Calculated properties

| Compound | Case | Theory | Remark | Result |
|---|---|---|---|---|
| hydrogenated amorphous SiC with 42 atomic percent hydrogen (simulated as Si40C44H60) | reaction Si-Si + H2S → Si-SH + H-Si of one molecule with one Si-Si bond, at one 2.4 Å bond picked for a low transition state, with the attacked Si bonded to 3 C and 1 Si, and the leaving Si to 3 C and 1 Si at angles of 96°, 101° and 118° to the bond, at the transition state | r²SCAN+rVV10 | the glass is a bond-switching model; other bonds change too | imaginary frequency ωi of the unstable mode in an otherwise rigid glass 863 1/cm; interatomic distance between the attacked and leaving silicon atoms 2.71 Å; internuclear distance r between the attacked silicon and the sulfur of the attacking molecule 2.98 Å; separation of the migrating hydrogen from the molecule-derived sulfur 1.96 Å; Si(leaving)–H(transferred) distance 1.94 Å |
| Si2N2O glass | reaction Si-N + HCl → Si-Cl + H-N of one molecule with one Si-N bond, at one 1.87 Å bond picked for a low product, with the attacked Si bonded to 1 O and 3 N, and the leaving N to 3 Si at angles of 89° and 153° to the bond, at the transition state | r²SCAN+rVV10 | a learned potential made the glass | imaginary frequency ωi of the unstable mode in an otherwise rigid glass 868 1/cm; separation between the Si under attack and the departing N 2.07 Å; internuclear distance r between the attacked silicon and the chlorine of the attacking molecule 2.48 Å; separation of the migrating hydrogen from the molecule-derived chlorine 1.49 Å; N(leaving)–H(transferred) distance 1.58 Å |
| Al2SiO5 glass | reaction Al-O + HBr → Al-Br + H-O of one molecule with one Al-O bond, at one 1.92 Å bond picked for a low transition state and for a low product, with the attacked Al bonded to 5 O, and the leaving O to 3 Al at angles of 124° and 127° to the bond, at the transition state | r²SCAN+rVV10 | a learned potential made the glass | imaginary frequency ωi of the unstable mode in an otherwise rigid glass 162 1/cm; separation between the Al under attack and the departing O 2.12 Å; internuclear distance r between the attacked aluminum and the bromine of the attacking molecule 2.97 Å; separation of the migrating hydrogen from the molecule-derived bromine 1.51 Å; O(leaving)–H(transferred) distance 1.54 Å |
| silicon-rich hydrogenated amorphous silicon nitride (SiN:H) with 13% H (modelled as Si52N56H16) | reaction Si-H + HCl → Si-Cl + H2 of one molecule with one Si-H bond, at one 1.5 Å bond picked for a low transition state and for a low product, with the attacked Si bonded to 1 H, 2 N and 1 Si, and the leaving H to 1 Si, at the transition state | r²SCAN+rVV10 | the glass is a bond-switching model | imaginary frequency ωi of the unstable mode in an otherwise rigid glass 284 1/cm; separation between the Si under attack and the departing H 1.99 Å; internuclear distance r between the attacked silicon and the chlorine of the attacking molecule 3.52 Å; separation of the migrating hydrogen from the molecule-derived chlorine 2.05 Å; d(H_leaving–H_transferred) 0.80 Å |
| amorphous ZnSnO3 | reaction Zn-O + H2O → Zn-OH + H-O of one molecule with one Zn-O bond, at one 2.01 Å bond picked for a low transition state, with the attacked Zn bonded to 4 O, and the leaving O to 2 Sn and 1 Zn at angles of 98° and 132° to the bond, at the transition state | r²SCAN+rVV10 | a learned potential made the glass; other bonds change too | imaginary frequency ωi of the unstable mode in an otherwise rigid glass 407 1/cm; separation between the Zn under attack and the departing O 3.40 Å; internuclear distance r between the attacked zinc and the oxygen of the attacking molecule 1.99 Å; separation of the migrating hydrogen from the molecule-derived oxygen 2.20 Å; O(leaving)–H(transferred) distance 0.97 Å |
| amorphous organosilicate dielectric (SiCOH) averaging 0.33 methyl groups per silicon atom (simulated as Si30C10O55H30) | reaction Si-CH3 + H2S → Si-SH + CH4 of one molecule with one Si-CH3 bond, saddle-point configuration for a single 1.84 Å bond chosen for a low saddle-point energy, nearest neighbours 3 O and 1 C for the attacked Si, 3 H and 1 Si for the leaving C, angles to the bond at the latter 111°, 111° and 111° | r²SCAN+rVV10 | the glass is a bond-switching model | imaginary frequency ωi of the unstable mode in an otherwise rigid glass 617 1/cm; separation between the Si under attack and the departing C 2.18 Å; internuclear distance r between the attacked silicon and the sulfur of the attacking molecule 2.64 Å; separation of the migrating hydrogen from the molecule-derived sulfur 1.85 Å; C(leaving)–H(transferred) distance 1.27 Å |